## Fe3Mn(11-20) surface [#187], slab thickness = 4.9 Å
LDA results
remark: doubtful
DOS within ~0.2 eV of E_F: 1.863 states/eV per atom

## CoCu [P2/m], (001) surface, 22.3 Å film
PBEsol results
mean NN distance: 2.418 Å
height difference between the highest and lowest nuclei in the film: 20.43 Å
smallest interatomic separation: 2.363 Å

## ordered Hf0.6Zr0.4S2 [#12]
PBE+D3(BJ) results
lattice constant a: 31.28 Å
b lattice parameter: 3.614 Å
unit-cell edge length c: 5.739 Å
crystallographic density D_x: 5.317 g/cm^3
mean NN distance: 2.538 Å
β (conventional cell): 90.02 degrees

## AlAsBiIn [#160], selenium-on-arsenic substitution, on 1 of 7 sublattice sites
PBE results
energy of substitution: -0.13 eV

## Ag3Mg, (111) thin film, approximately 9 Å thick, with Cd on the outermost Ag sites
RPBE results
remark: doubtful
DOS within ~0.2 eV of E_F: 0.377 states/eV per atom

## ordered Sn0.5Si0.5O2(010) surface [#65], slab thickness = 16.1 Å
r2SCAN results
ionization energy: 7.42 eV

## PtRu [#123], silver-on-ruthenium substitution, -1.6% (001) epitaxial strain, dopant fraction 1/16
PBEsol results
energy of substitution: 0.35 eV

## MnCdV2O7 [C2]
r2SCAN results
remark: not the ground state
bulk modulus B_0: 95 GPa

## Ti3PdSi4 [Pm], Bi substituting for Si (site 4 of 4), 25% Bi
r2SCAN results
DOS within ~0.4 eV of E_F: 0.534 states/eV per atom

## La2O9SiTi2 [#12], neutral lanthanum vacancy defect (7-fold site), relative to the pure elements, supercell of 28 atoms
PBEsol results
formation enthalpy: 14.12 eV

## Sb2SeTe2 [#160], freestanding sheet, 1 ML
r2SCAN+D3(BJ) results
remark: doubtful
conduction band minimum below the vacuum level: 4.03 eV

## ordered In0.4Al0.6Sb(11-20) surface [#160], slab thickness = 6.8 Å
MACE-MPA-0 (machine-learned potential) results
surface energy: 0.43 J/m^2

## Hf2N3Ti [#71]
PW91 results
DOS within ~0.4 eV of E_F: 0.371 states/eV per atom

## copper, (001) thin film, approximately 7 Å thick, with Al on the outermost Cu sites
PBEsol results
mean NN distance: 2.530 Å
separation of the outermost nuclei along the surface normal: 5.668 Å
d_NN between a substituted site and the rest of the film: 2.623 Å

## Cd2S3Se2Zn3 [#160]
PET-OMat-S (machine-learned potential) results
G_VRH: 23.77 GPa
Young's modulus (Voigt–Reuss–Hill average): 62.49 GPa
second-order elastic constant C11: 88.16 GPa
second-order elastic constant C12: 42.21 GPa
second-order elastic constant C13: 34.52 GPa
second-order elastic constant C33: 106.3 GPa

## La4N2S3(100) surface [#58], slab thickness = 13.6 Å
LDA results
remark: doubtful: the cells may differ in a second way, such as a distortion that only some of them made, so their differences needn't come from the stated change
ionization energy: 3.26 eV

## gallium(III) antimonide(110) surface, slab thickness = 11.0 Å
PET-MAD-S 1.6 (machine-learned potential) results
surface energy: 0.57 J/m^2

## ordered RuGe0.5Si0.5(100) surface [#31], slab thickness = 8.9 Å
PBEsol results
DOS within ~0.2 eV of E_F: 0.825 states/eV per atom

## ordered Si0.125Ge0.875 [#215], carbon-on-germanium substitution (next to 4 Ge), on 1 of 56 sublattice sites
GFN1-xTB (tight binding) results
calculated E_LUMO − E_HOMO: 0.000 eV

## Au2P2Pb [#63], bismuth-on-lead substitution, on 1 of 6 sublattice sites
PBEsol results
energy of substitution: -0.02 eV

## ordered In0.8Al0.2P(11-20) surface [#160], slab thickness = 8.3 Å
PBE results
mean NN distance: 2.494 Å
height difference between the highest and lowest nuclei in the film: 6.870 Å
smallest interatomic separation: 2.339 Å

## aluminium arsenide(110) surface, slab thickness = 8.1 Å
r2SCAN results
remark: doubtful: it includes the strain energy of another functional's geometry
surface energy: 0.85 J/m^2

## GaN8ScY6 [#12]
r2SCAN results
ΔH_f: -1.70 eV atom⁻¹

## stannic sulfide [#227]
r2SCAN results
mean atomic volume: 23.7 Å^3/atom